Computed values

According to r²SCAN, tetragonal Ag2Ga2Bi (space group P4/mbm) has a unscreened plasma energy of free electrons of 6.60 eV, a least unscreened plasma energy over polarisations of 6.19 eV, a lowest plasmon of 11.06 eV, a plasmonic quality −ε1/ε2 at 633 nm of 1.2, a sunlight absorbed by an opaque piece of 19 % and a daylight through a 10 nm film of 15 %.

According to r²SCAN, tetragonal CeZnGeO (space group P4/nmm) has a unscreened plasma energy of free electrons of 1.17 eV, a least unscreened plasma energy over polarisations of 0.39 eV, a lowest plasmon of 14.34 eV, a plasmonic quality −ε1/ε2 at 633 nm of 0.31, a sunlight absorbed by an opaque piece of 50 % and a daylight through a 10 nm film of 47 %.